DFT results

Rb<sub>3</sub>Na<sub>3</sub>MnBr<sub>8</sub> (space group R-3m)
functional: r2SCAN+U+rVV10
N<sub>v</sub> at 300 K: 5.3e+20 cm^-3
energy separation to the next valence band of the same spin: 0.00 eV
energy distance to the opposite-spin VBM: 0.59 eV

PTeCl<sub>9</sub> (space group Ima2)
functional: r2SCAN+rVV10
effective mass of electrons: 4.30 mₑ